Simulation summary

1. Bi2OS2 (C2/m): GGA-PBEsol volume 22.6 Å³ per atom
2. Mn3Ga2Al (No. 65): SevenNet-l3i5 (machine-learned potential) volume 13.4 Å³ per atom